According to r2SCAN meta-GGA, CrB-type SrGe(010) surface has a surface energy of 0.43 J/m².
At the DFT (PBEsol) level, CoAl₆(221) surface in Cmcm (ISPIN = 1) (remark: perhaps lowered by a distortion) shows a surface energy of 1.10 J/m².
At the r2SCAN meta-GGA level, the (041) surface of ErNiSn4 in Cmmm (no spin) shows a surface energy of 0.73 J/m².
According to r2SCAN meta-GGA, Hg₄SeS₃(11-20) surface in R3m has a surface energy of 0.22 J/m².
According to r2SCAN meta-GGA, YAgF₄(101) surface in P4/mmm has a surface energy of 0.44 J/m².
At the r2SCAN meta-GGA level, the (01-18) surface of Mg3CdS4 in R-3m shows a surface energy of 0.46 J/m².
At the r2SCAN+rVV10 level, the (10-3) surface of PbSe3 in P21/m shows a surface energy of 0.26 J/m².
At the r2SCAN meta-GGA level, the (112) surface of Cu2ZnSnS4 in I-4 (remark: may be polar) shows a surface energy of 0.53 J/m².
At the r2SCAN+rVV10 level, SrNi₂Si(001) surface in Pmmn (ISPIN = 1) shows a surface energy of 0.89 J/m².
At the r2SCAN meta-GGA level, Lu₂V₂O₇(20-1) surface in C2/m shows a surface energy of 0.87 J/m².
According to r2SCAN+rVV10, the (101) surface of AgGaTeSe in I212121 has a surface energy of 0.46 J/m².
According to r2SCAN meta-GGA, ordered inverse spinel MgGa₂O₄(100) surface in P4₁22 has a surface energy of 1.70 J/m².
At the r2SCAN meta-GGA level, hexagonal Laves phase TaCr₂(10-10) surface (ISPIN = 1) shows a surface energy of 3.49 J/m².
According to r2SCAN meta-GGA, the (11-20) surface of TbCdSn in P63/mmc has a surface energy of 0.97 J/m².
According to r2SCAN+rVV10, Mg₄CdSe₅(132) surface in I-4 has a surface energy of 0.61 J/m².
At the r2SCAN meta-GGA level, HgTeO₃(011) surface in P-1 shows a surface energy of 0.23 J/m².
At the r2SCAN+rVV10 level, alpha-SnS(011) surface in Pnma shows a surface energy of 0.41 J/m².
According to r2SCAN meta-GGA, YMn₂O₆(10-10) surface in P-31m has a surface energy of 0.68 J/m².
At the r2SCAN+rVV10 level, BiScS₃(0001) surface in R3c shows a surface energy of 0.69 J/m².
According to r2SCAN meta-GGA, the (0001) surface of Ta2C in P-31m has a surface energy of 3.69 J/m².
At the r2SCAN meta-GGA level, the (310) surface of Ta3O7F in Cmmm shows a surface energy of 0.65 J/m².
According to r2SCAN+rVV10, the (211) surface of Mg2SnGeP4 in I-4 has a surface energy of 1.02 J/m².
According to r2SCAN meta-GGA, ScIr₃B(210) surface in Pm-3m has a surface energy of 2.38 J/m².
At the r2SCAN+U level, orthorhombic SmCrO₃(111) surface (remark: may be polar) shows a surface energy of 1.97 J/m².
According to r2SCAN+rVV10, alpha-CaAlF₅(10-2) surface has a surface energy of 0.68 J/m².
According to r2SCAN meta-GGA, the (101) surface of HgSnGeAsP in Pm has a surface energy of 0.39 J/m².
According to r2SCAN meta-GGA, MgGa₅O₈(100) surface in F-43m has a surface energy of 0.51 J/m².
According to r2SCAN meta-GGA, Au₆Zn₈Sn(11-23) surface in R-3 has a surface energy of 0.58 J/m².
At the r2SCAN meta-GGA level, GaMo₄Se₈(111) surface in F-43m (remark: may be polar) shows a surface energy of 0.67 J/m².
At the r2SCAN meta-GGA level, Hf₅Al₃N(20-21) surface in P6₃/mcm shows a surface energy of 2.17 J/m².
According to r2SCAN meta-GGA, Fe₁₃Zn₃(001) surface in Amm2 has a surface energy of 2.14 J/m².
At the r2SCAN meta-GGA level, the (100) surface of HgIn2O4 in Fd-3m shows a surface energy of 0.91 J/m².